DFT results

## La3Ni2Ge2 (Immm)
PET-OMat-S (machine-learned potential) results
volume per atom: 23.8 Å³ per atom

## ordered In₀.₂Ga₀.₈P₀.₈As₀.₂ (Cm)
PET-MAD-S 1.6 (machine-learned potential) results
formation enthalpy: -0.47 eV per atom

## Ga3BN2P2 (P3m1), (11-20) surface, 5.0 Å film
r²SCAN+SOC results
CBM depth below vacuum: 4.25 eV

## strontium copper tungstate (I4/m), (100)-oriented surface, film thickness 5.4 Å
PBEsol results
average DOS within approximately ±0.2 eV of the Fermi level: 0.370 states/eV per atom
spin polarization near the Fermi level: -91.69 %
maximum local spin moment: 0.454 μB

## Hf₃Zr₃CN₅ (Pmm2), neutral missing N atom (site 5 of 5), 24-atom cell, μi = μi(pure element)
r2SCAN results
remark: doubtful
formation enthalpy: 3.46 eV

## Ba₃MgAg₂ (P4/mmm)
SevenNet-l3i5 (machine-learned potential) results
remark: without LO-TO splitting
highest optical phonon frequency at Γ: 143 cm-1

## Ca₂Ni (Pnma), (010)-oriented surface, film thickness 7.9 Å
r2SCAN results
electron work function: 2.76 eV

## Sc₅Sb₄S (I4/mmm), (001)-oriented surface, film thickness 14.2 Å
HSE03 results
calculated bandgap: 0.00 eV

## ordered Cu₂HgSn₀.₅Ge₀.₅S₄ (Amm2)
HSE06 results
remark: doubtful: it includes the strain energy of another functional's geometry
alloy formation enthalpy from the I-42m parent compounds Cu₂HgSnS₄ and Cu₂HgGeS₄: 4.189 meV atom⁻¹

## Rb₃AuI₂ (I4/mmm), (100)-oriented surface, film thickness 5.1 Å
PBEsol results
surface energy: 0.16 J/m2

## PtPd₈Sn₂, (001)-oriented film, ≈12-Å-thick layer with the outermost Pd substituted by Ni, indices in the ordered crystal's lattice basis
HSE06 results
average DOS within approximately ±0.2 eV of the Fermi level: 0.395 states/eV per atom
spin polarization near the Fermi level: -3.21 %
maximum local spin moment: 1.232 μB

## ordered TaW₁.₅Mo₀.₅N₃ (P3m1), neutral missing N atom (next to 3 Mo and 1 W), 48-atom host supercell
PBEsol results
average DOS within approximately ±0.4 eV of the Fermi level: 0.593 states/eV per atom

## TiMo₃ (Cmmm), (010)-oriented surface, film thickness 4.5 Å
r2SCAN results
remark: doubtful
average DOS within approximately ±0.2 eV of the Fermi level: 1.197 states/eV per atom

## Mg₂Sc₃GaO₈ (Cm), neutral Ga-on-Sc antisite defect (site 1 of 3), 28-atom host supercell
HSE06 results
calculated width of the largest electronic gap close to EF: 4.402 eV
calculated highest occupied to lowest unoccupied eigenvalue gap: 4.402 eV

## AgP₂F₁₂ (P-1), ultrathin sheet, 2L
HSE06+D3(BJ) results
calculated bandgap: 0.00 eV

## ordered ZrPtGa₀.₅Al₀.₅ (P-6m2), Hg dopant on a Ga site, 1 in every 6 substituted
PBEsol results
remark: doubtful
ΔE_sub: 0.93 eV

## Ca₂Au₃Bi (P6/mmm), Ti dopant on a Ca site (next to 12 Au and 2 Ca), 1 in every 12 substituted
PBEsol results
remark: doubtful
average DOS within approximately ±0.4 eV of the Fermi level: 0.380 states/eV per atom
M_tot per cell: 0.483 μB

## Sr₂CoPdN (P4/mmm), Ba dopant on a Sr site, 1 in every 12 substituted
r²SCAN+rVV10+SOC results
remark: doubtful: it includes the strain energy of another functional's geometry
ΔE_sub: 0.24 eV

## PbCdI₄ (C2/m)
HSE06+D3 results
volume per atom: 40.9 Å³ per atom

## SrCa4S5 (C2/m), (100) surface, 11.6 Å film
r2SCAN results
ionization energy: 4.63 eV

## Rb₂ReBr₆ (Fm-3m), neutral missing Br atom, 36-atom host supercell
r2SCAN results
remark: not the ground state
average displacement of first-nearest-neighbor atoms away from the defect site: -0.031 Å
largest displacement of a host atom: 0.227 Å

## ordered Sn₀.₂₅Si₀.₂₅Ge₀.₅ (P-4m2), Pb dopant on a Si site (site 1 of 2), 1 in every 8 substituted
r2SCAN results
ΔE_sub: 0.48 eV

## RuRh₄ (C2/m)
TM results
average DOS within approximately ±0.4 eV of the Fermi level: 1.233 states/eV per atom

## NiAg2Cu4 (I4mm), (100) surface, 5.5 Å film
r2SCAN results
avg. NN distance rNN: 2.489 Å
extent of the slab's atomic coordinates along the surface normal: 4.370 Å
closest atom–atom distance: 2.400 Å

## SrMgCu₂ (P6₃/mmc), neutral Mg-on-Cu antisite defect, 32-atom host supercell
r2SCAN results
average displacement of first-nearest-neighbor atoms away from the defect site: 0.051 Å
largest displacement of a host atom: 0.155 Å

## RbAgC₂ (P4/mmm), (110)-oriented surface, film thickness 9.5 Å
HISS results
CBM depth below vacuum: 2.00 eV

## Sr6Rh2Ag (P-31m), (11-20) surface, 14.7 Å film
PBEsol results
surface energy: 0.63 J/m2

## ScPtAgZn (F-43m), (110)-oriented surface, film thickness 6.8 Å
LDA results
electron work function: 4.03 eV

## AgCuSb (I4/mmm), (100)-oriented surface, film thickness 6.3 Å
r2SCAN results
average DOS within approximately ±0.2 eV of the Fermi level: 0.342 states/eV per atom

## ZrPd₂Sb (P6₃/mmc), neutral missing Zr atom, 32-atom cell, μi = μi(pure element)
PBEsol results
formation enthalpy: 3.06 eV

## Pd2PtGe2 (Cmc21), (100) surface, 7.6 Å film
PBEsol results
remark: doubtful
average DOS within approximately ±0.2 eV of the Fermi level: 0.452 states/eV per atom

## Sr3Pd3GaSn2 (Amm2)
r2SCAN results
formation enthalpy: -0.71 eV per atom